Calculated properties

[RPBE//rev-vdW-DF2] reaction HI* + O* → OH* + I* on Al/Cu-terminated θ-CuAl2(101) (remark: not checked against measurements): ΔrE for separately adsorbed species = -1.26 eV